Calculations on Sr$_{2}$Zr$_{2}$Ir$_{4}$Ga (space group C2/m, monoclinic) with optB88-vdW yield an energy of formation of -0.52 eV/atom.

Calculations on WNbCo$_{6}$ (space group P4/mmm, tetragonal) (+2.4% biaxial strain parallel to (001)) with GGA-PBEsol yield a volume of 11.6 Å³/atom.

With rev-vdW-DF2, we obtain for VBiCl (space group P3m1, trigonal) a volume of 22.5 Å³/atom.

With RPBE, we obtain for SiSn (space group P$\bar{3}$m1, trigonal) a mean Fermi velocity of 4.569 10⁵ m/s.